First-principles data

Crystal & Space group & System & Method & Remark & Result \\
\hline
Au$_7$CuAl$_2$ & I4/mmm, tetragonal & (100) surface, 8.3 Å film & PBEsol & doubtful & N(E) within ~0.2 eV of E$_F$ 0.393 states/eV per atom \\
Pd$_2$AgCu$_3$ & - & (101) thin film, about 8 Å thick ({310} on the underlying cubic axes), with Au for the outermost Cu & HSE06 & - & N(E) within ~0.2 eV of E$_F$ 0.194 states/eV per atom \\
La4CSe3 & P2/c & (010) surface, 8.4 Å film & PBEsol & - & N(E) within ~0.2 eV of E$_F$ 0.439 states/eV per atom \\
Zr2VSe6 & R-3 & - & r²SCAN+D3(BJ) & doubtful & N(E) within ~0.2 eV of E$_F$ 0.377 states/eV per atom \\
HfCrP & Pnma, orthorhombic & (001) surface, 7.5 Å film & vdW-DF-cx & - & N(E) within ~0.2 eV of E$_F$ 0.722 states/eV per atom; maximum atom-resolved spin moment 0.010 μ_B \\
BaMgGa$_3$ & I$\bar{4}$m2, tetragonal & (100) surface, 9.0 Å film & HSE06 & - & N(E) within ~0.2 eV of E$_F$ 0.376 states/eV per atom \\
HgSn$_3$SbAs & P2$_1$/m, monoclinic & (010) surface, 6.1 Å film & HSE06 & - & N(E) within ~0.2 eV of E$_F$ 0.322 states/eV per atom \\
Co$_2$PtNi$_3$Al$_6$ & - & (100) thin film, about 12 Å thick ({102} on the underlying tetragonal axes), with Cu for the outermost Co & HSE06 & - & N(E) within ~0.2 eV of E$_F$ 0.257 states/eV per atom; spin polarisation in the vicinity of the Fermi level 12.51 %; maximum atom-resolved spin moment 1.360 μ_B \\
Ca3NiAl3Si2 & P-62m & (10-10) surface, 17.7 Å film & BLYP & - & N(E) within ~0.2 eV of E$_F$ 0.566 states/eV per atom \\
Co$_3$Pt$_4$Ni & I4/mmm, tetragonal & - & r2SCAN & - & N(E) within ~0.2 eV of E$_F$ 0.775 states/eV per atom; spin polarisation in the vicinity of the Fermi level -60.02 %; maximum atom-resolved spin moment 2.198 μ_B \\
VW$_2$Cr$_3$ & P4/mmm, tetragonal & (110) surface, 8.4 Å film & HISS & - & N(E) within ~0.2 eV of E$_F$ 0.514 states/eV per atom \\
Cu$_2$GeS$_3$ (copper germanium sulfide) & Imm2, orthorhombic & - & N12 & - & N(E) within ~0.2 eV of E$_F$ 0.067 states/eV per atom \\
MgSc$_3$In$_2$ & - & (10$\bar{1}$0) thin film, about 9 Å thick ({211} on the underlying cubic axes) & v2-sregTM & - & N(E) within ~0.2 eV of E$_F$ 1.010 states/eV per atom \\
LuIrAl & P-62m & (10-10) surface, 17.9 Å film & r²SCAN+SOC & - & N(E) within ~0.2 eV of E$_F$ 0.614 states/eV per atom \\
Hf$_2$ZnC & R$\bar{3}$m, rhombohedral & (11$\bar{2}$0) surface, 4.9 Å film & SG4 & - & N(E) within ~0.2 eV of E$_F$ 0.967 states/eV per atom \\
Y$_2$NiN$_2$ & I4/mmm, tetragonal & (110) surface, 9.7 Å film & r2SCAN & - & N(E) within ~0.2 eV of E$_F$ 0.126 states/eV per atom \\